* W2Mo (P-3m1), under biaxial strain of +3% in the (0001) plane: revPBE average DOS within approximately ±0.2 eV of the Fermi level 0.515 states/eV per atom, average vF 7.270 10⁵ m/s
* Be2RuPt (P4/mmm), +3.6% shear strain between [100] and [001]: PBE average DOS within approximately ±0.2 eV of the Fermi level 0.622 states/eV per atom, average vF 4.758 10⁵ m/s, ΔE vs. the undeformed cell 4.469 meV atom⁻¹, τ 3.596 GPa
* ThIr2 (Fd-3m): PBEsol average DOS within approximately ±0.2 eV of the Fermi level 0.947 states/eV per atom, G_VRH 86.52 GPa, VRH-averaged elastic modulus E 230.1 GPa, elastic stiffness constant C11 307.1 GPa, elastic stiffness constant C12 183.8 GPa, elastic stiffness constant C44 108.6 GPa
* Ge (P6_3/mmc): PBE+SOC average DOS within approximately ±0.2 eV of the Fermi level 0.456 states/eV per atom
* PdNiGe2 (Pmc2_1): PBE average DOS within approximately ±0.2 eV of the Fermi level 0.289 states/eV per atom
* InBAsSb (Pmm2): PBEsol average DOS within approximately ±0.2 eV of the Fermi level 0.408 states/eV per atom, average vF 6.855 10⁵ m/s
* ZrTi2VSi4 (Pmm2), at the lattice parameters of TaTi2VSi4: LAK (remark: doubtful: the k-mesh, or the interpolation on it, may be too coarse) average DOS within approximately ±0.2 eV of the Fermi level 0.510 states/eV per atom
* GaAlNSb (R3m): r²SCAN+D3(BJ) average DOS within approximately ±0.2 eV of the Fermi level 0.294 states/eV per atom
* TiWO5 (Amm2), uniaxial [010] strain of +1.6%, laterally clamped: LDA average DOS within approximately ±0.2 eV of the Fermi level 0.085 states/eV per atom, ΔE vs. the undeformed cell 3.796 meV atom⁻¹, σ_uniaxial (tensile > 0) 6.445 GPa
* AuCoAs (P-62m): r2SCAN (remark: doubtful: the run may have ended in a false, metastable or unconverged electronic or spin state) average DOS within approximately ±0.2 eV of the Fermi level 0.781 states/eV per atom, spin polarization P close to the Fermi level -43.51 %, largest on-site spin moment 1.616 Bohr magnetons
* Ga2Se2Te, sheet: PBE average DOS within approximately ±0.2 eV of the Fermi level 0.295 states/eV per atom
* PtAgCu2 (R-3m), at the lattice parameters of NiAgCu2: rSCAN average DOS within approximately ±0.2 eV of the Fermi level 0.284 states/eV per atom, average vF 10.22 10⁵ m/s
* LiRuIn2 (Fm-3m), under biaxial strain of +4.5% in the (110) plane: PBE average DOS within approximately ±0.2 eV of the Fermi level 0.565 states/eV per atom, average vF 5.771 10⁵ m/s, ΔE vs. the undeformed cell 36.76 meV atom⁻¹, mean in-plane normal stress in the tension-positive convention 6.600 GPa
* Sr2HfNbO6 (P4/mmm): TPSS average DOS within approximately ±0.2 eV of the Fermi level 0.248 states/eV per atom
* In2NSb (P4/mmm): PBE average DOS within approximately ±0.2 eV of the Fermi level 0.581 states/eV per atom, average vF 5.289 10⁵ m/s
* NiCdPb8 (C222): LDA average DOS within approximately ±0.2 eV of the Fermi level 0.533 states/eV per atom
* FeCoPtNi (Pmmm): LDA average DOS within approximately ±0.2 eV of the Fermi level 0.771 states/eV per atom, average vF 3.479 10⁵ m/s, spin polarization P close to the Fermi level -29.31 %, largest on-site spin moment 2.706 Bohr magnetons
* Nb6HgSn (Pm-3): PBE (remark: doubtful: the k-mesh, or the interpolation on it, may be too coarse) average DOS within approximately ±0.2 eV of the Fermi level 1.536 states/eV per atom
* CaBAs (C2/m): LDA average DOS within approximately ±0.2 eV of the Fermi level 0.750 states/eV per atom
* Cd3SnS2Te2 (P4/mmm), at 2 GPa: LDA average DOS within approximately ±0.2 eV of the Fermi level 0.209 states/eV per atom
* In4NPAs2 (R3m), [0001] axis strained uniaxially by -3%: PBE average DOS within approximately ±0.2 eV of the Fermi level 0.088 states/eV per atom, ΔE vs. the undeformed cell 7.019 meV atom⁻¹, σ_uniaxial (tensile > 0) -2.907 GPa
* TaRuIrCo (Pmmm), +1.6% uniaxial strain along [100]: PBEsol average DOS within approximately ±0.2 eV of the Fermi level 0.835 states/eV per atom, average vF 4.013 10⁵ m/s, ΔE vs. the undeformed cell 2.519 meV atom⁻¹, σ_uniaxial (tensile > 0) 4.070 GPa
* WVO4 (Cmmm), under biaxial strain of -1% in the (001) plane: LDA average DOS within approximately ±0.2 eV of the Fermi level 0.560 states/eV per atom, ΔE vs. the undeformed cell 3.748 meV atom⁻¹, mean in-plane normal stress in the tension-positive convention -5.697 GPa
* CsCuCl3 (P6_3/mmc): PBEsol (remark: doubtful) average DOS within approximately ±0.2 eV of the Fermi level 0.753 states/eV per atom, spin polarization P close to the Fermi level -91.81 %, largest on-site spin moment 0.520 Bohr magnetons; vs experimental value: CsCuCl3 (phase not stated): ordered moment 0.58 μB (for Cu, 4.2 K, neutron diffraction)
* HfSnTe4 (P3m1): LDA average DOS within approximately ±0.2 eV of the Fermi level 0.399 states/eV per atom
* Hf4Nb (P-3m1), at 2 GPa: PBE average DOS within approximately ±0.2 eV of the Fermi level 0.864 states/eV per atom
* Cd6GaBi (R-3m): rev-vdW-DF2 average DOS within approximately ±0.2 eV of the Fermi level 0.394 states/eV per atom
* CrNbS2Se2 (P2/m): LDA average DOS within approximately ±0.2 eV of the Fermi level 0.496 states/eV per atom, spin polarization P close to the Fermi level 14.93 %, largest on-site spin moment 2.079 Bohr magnetons
* TiMoRh3Co3 (P4mm): SCAN average DOS within approximately ±0.2 eV of the Fermi level 0.612 states/eV per atom
* BaGe (Cmcm), at the lattice parameters of BaPb: PBEsol average DOS within approximately ±0.2 eV of the Fermi level 0.332 states/eV per atom
* LaPdInGa (Cmmm): revPBE average DOS within approximately ±0.2 eV of the Fermi level 0.675 states/eV per atom
* ZrTi3MoN5 (R3m), -2.4% biaxial (0001) strain at constant perpendicular cell length: PBEsol average DOS within approximately ±0.2 eV of the Fermi level 0.344 states/eV per atom, ΔE vs. the undeformed cell 25.88 meV atom⁻¹, mean in-plane normal stress in the tension-positive convention -18.24 GPa